Computed values

- monoclinic ZrO2 (space group P21/c), Ru on Zr's site, charge 0, spin 1, about C1 symmetry, nucleus: Ru with 6 O at 1.89 to 2.17 Å, part of the defect and with the most spin: HSE (remark: transition-metal guests' couplings missed their lab check; the orbital term is left out, and may be large) principal ¹⁰¹Ru hyperfine coupling constant of smallest magnitude 34.1 MHz, intermediate-magnitude principal value of the ¹⁰¹Ru hyperfine tensor 90.1 MHz, largest-magnitude principal value of the ¹⁰¹Ru hyperfine tensor 98.9 MHz, core-polarization part of the isotropic ¹⁰¹Ru hyperfine coupling 21.9 MHz